Simulation summary

HSE06 hybrid DFT gives a Ba atom occupying a Hf lattice site in monoclinic hafnia (P21/c) (charge -1, spin 1/2, about C1 symmetry, nucleus: Hf with 7 O at 2.00 to 2.75 Å, 2.75 Å from the atom with the most spin) (remark: this charge is never the stable one) a Voronoi atomic spin population ρ of -0.011 electrons, a PAW-sphere p spin population of the atom of -0.001 electrons and a d-projected spin magnetization within the atom's PAW sphere of -0.009 electrons.

r2SCAN on HSE06 geometries gives a defect pair of a Ga atom occupying a Si lattice site and a S atom occupying a C lattice site in 4H-silicon carbide (4H polytype, charge 0, spin 1/2, on the hexagonal site of C and the hexagonal site of Si, about C1 symmetry, nucleus: Si with 3 C at 1.84 Å and 1 S at 2.17 Å, 3.62 Å from the atom with the most spin) (remark: may not be the lowest state of this charge; the cell is far too small for this state; sensitive to the k-mesh) a Voronoi atomic spin population ρ of 0.074 electrons.